First-principles data

With r2SCANh, we obtain for BaCa3Ti4O12 (P4/mmm) (remark: without LO-TO splitting) a highest zone-center phonon frequency of 867 cm⁻¹.
Calculations on Zn$_2$SiS$_4$ (I$\bar{4}$, tetragonal) with B3LYP (remark: without LO-TO splitting) yield a highest zone-center phonon frequency of 510 cm⁻¹.